Simulation summary

Crystal; System; Method; Remark; Ea from the adsorbed state [eV]; TS energy vs. separated reactants [eV]; Reverse barrier from the adsorbed products [eV]; Ea,overall incl. desorption (largest energy increase from any state to a later one) [eV]
α-cristobalite SiO2(101) terminated by 4.9 non-geminal single silanol groups per nm²; "reaction O-SiMe2(NMe2)* + HCOOH → O-SiMe2(O2CH)* + HNMe2 (co-reactant's ligand exchange; following O-H* + SiMe2(NMe2)2 → O-SiMe2(NMe2)* + HNMe2; the grafted Si is bonded to one O of the surface), 1.63 nm² cell"; ωB97M-V//r2SCAN+rVV10; "r2SCAN+rVV10 missed its lab check on barriers; the saddle may be that of another motion"; 0.33; 0.05; 0.85; 0.33